Q: What does rev-vdW-DF2//r2SCAN+rVV10 give for benzene adsorbed on amorphous HfO2 with 6.7 OH per nm² (non-dissociative adsorption, θ = 0.84 nm⁻²) (remark: not checked against measurements; one small patch, and a learned potential made the glass)?
A: The adsorption energy (negative if bound) is -0.59 eV.

Q: What does r2SCAN+rVV10 give for CO2 adsorbed on amorphous Si3N4 with 4.3 NH2 and 4.3 NH per nm² (coverage 0.86 per nm², intact) (remark: not checked against measurements; one small patch, and a learned potential made the glass; the surface is metastable, as it has a lower form; at best metastable, as a reacted form is lower in r2SCAN+rVV10)?
A: The adsorption energy (negative if bound) is -0.46 eV.